Computed values

r²SCAN+rVV10 predicts that ordered AuI$_{0.25}$Cl$_{0.75}$ (Cmm2) has an effective mass of electrons of 0.96 m0.

r2SCAN gives beryllium sulfide (P6$_3$mc) an effective mass of electrons of 0.54 m0.

r2SCAN predicts that YCuMg14O16 (P4/mmm) has an effective mass of electrons of 0.37 m0.

r2SCAN gives Bi$_3$MnS$_6$ (P2$_1$/m) an effective mass of electrons of 1.80 m0.

r2SCAN gives Pr3Si6N11 (P4bm) an effective mass of electrons of 1.60 m0.

r²SCAN+U predicts that NiFeSi$_2$O$_6$ (C2/c) has an effective mass of electrons of 12.00 m0.

r2SCAN predicts that calcium metaborate(I) has an effective mass of electrons of 0.53 m0.

r2SCAN predicts that MgCdP$_2$O$_7$ (C2) has an effective mass of electrons of 0.52 m0.

r²SCAN+rVV10 gives ordered Sr$_{0.8}$Ca$_{0.2}$S (I4/mmm) an effective mass of electrons of 0.42 m0.

r²SCAN+U+rVV10 gives K$_2$VI$_5$ (C2) an effective mass of electrons of 5.50 m0.

r²SCAN+rVV10 gives C13H22O2 (P21) an effective mass of electrons of 3.00 m0.

r²SCAN+rVV10 gives (NH4)2ReI6 (P4/mnc) an effective mass of electrons of 1.10 m0.

r2SCAN predicts that BaLa2In2O7 (P42/mnm) has an effective mass of electrons of 0.43 m0.

r2SCAN predicts that TlAsS$_2$O$_8$ (R$\bar{3}$) has an effective mass of electrons of 2.80 m0.

r²SCAN+U predicts that YFe(AsO$_4$)$_2$ (I$\bar{4}$m2) has an effective mass of electrons of 27.00 m0.

r2SCAN predicts that KCrP$_2$S$_7$ (C2) has an effective mass of electrons of 4.00 m0.

r²SCAN+rVV10 gives Rb3Ac2USe6 (C2/m) an effective mass of electrons of 0.53 m0.

r2SCAN gives La2TeO5 (P21/c) an effective mass of electrons of 2.40 m0.

r2SCAN gives K$_4$NaCu$_3$F$_{12}$ (Im$\bar{3}$m) an effective mass of electrons of 0.47 m0.

r²SCAN+U predicts that CrNbF$_6$ (P$\bar{1}$) has an effective mass of electrons of 8.20 m0.

r²SCAN+rVV10 predicts that Th$_3$Bi$_4$ (I$\bar{4}$3d) has an effective mass of electrons of 0.36 m0.

r²SCAN+rVV10 gives C13H19NO3 (P21) an effective mass of electrons of 2.10 m0.

r2SCAN predicts that CaMg$_4$S$_5$ (C2/m) has an effective mass of electrons of 0.56 m0.

r²SCAN+U gives V(SO$_4$)F (P$\bar{1}$) an effective mass of electrons of 6.50 m0.

r²SCAN+U predicts that Mn$_2$OF$_2$ (P1) has an effective mass of electrons of 0.48 m0.

r2SCAN predicts that Rb4NaCu3F12 (I4/mmm) has an effective mass of electrons of 0.80 m0.

r2SCAN predicts that Cs$_2$Sn(IO$_3$)$_6$ (R$\bar{3}$) has an effective mass of electrons of 1.40 m0.

r2SCAN gives Li$_3$SrNbN$_3$ (R$\bar{3}$) an effective mass of electrons of 2.70 m0.

r²SCAN+rVV10 gives Ba$_3$Se$_2$Br$_2$ (C2/m) an effective mass of electrons of 0.67 m0.

r²SCAN+rVV10 predicts that ordered Cs$_{1.5}$Rb$_{0.5}$TeO$_3$ (P$\bar{3}$m1) has an effective mass of electrons of 1.50 m0.

r²SCAN+rVV10 gives RbNaIrBr$_6$ (P312) an effective mass of electrons of 7.40 m0.

r²SCAN+rVV10 predicts that Pb$_2$MgCl$_6$ (P4$_2$/mnm) has an effective mass of electrons of 1.10 m0.